1. AgTiF6 (P4/m): r²SCAN+rVV10 net moment 0.0 μB/atom
2. triclinic Mn₂TiWO₆ (P1): HSE06 hybrid DFT energy of formation -2.3 eV/atom